[DFT (r2SCAN)] Np2MnIr3 in No. 166: magnetization M = 0.7 μB/atom
[DFT (r2SCAN)] YTiAu4 in No. 123: magnetization M = 0.0 μB/atom
[DFT (r2SCAN)] Ba4UPu3O12 in No. 12: magnetization M = 0.0 μB/atom
[DFT (r2SCAN)] MoFeNi14 in P4/mmm: magnetization M = 0.7 μB/atom
[DFT (r2SCAN)] NbCoNiGa in No. 216: magnetization M = 0.0 μB/atom
[r2SCAN+U] Mg30ZnMnO32 in No. 123: magnetization M = 0.1 μB/atom
[DFT (r2SCAN)] Ba4AgIn in P4/mmm: magnetization M = 0.2 μB/atom
[r2SCAN+U] KNiAsF6 in No. 143: magnetization M = 0.2 μB/atom
[r2SCAN+rVV10] La2CoSb4 in P-4m2: magnetization M = 0.0 μB/atom
[DFT (r2SCAN)] MnRhIr2 in No. 119: magnetization M = 0.0 μB/atom
[r2SCAN+U+rVV10] Tl3V2Cl7 in No. 65: magnetization M = 0.0 μB/atom
[r2SCAN+rVV10] KMgCrSe3 in No. 11: magnetization M = 0.5 μB/atom
[r2SCAN+rVV10] Ba2UCu2As4 in C2/m: magnetization M = 0.0 μB/atom
[r2SCAN+U] Ba2NiPtO6 in No. 225: magnetization M = 0.4 μB/atom
[DFT (r2SCAN)] Sc8IrAu2 in No. 12: magnetization M = 0.1 μB/atom
[DFT (r2SCAN)] CaCo6Ga6 in No. 71: magnetization M = 0.7 μB/atom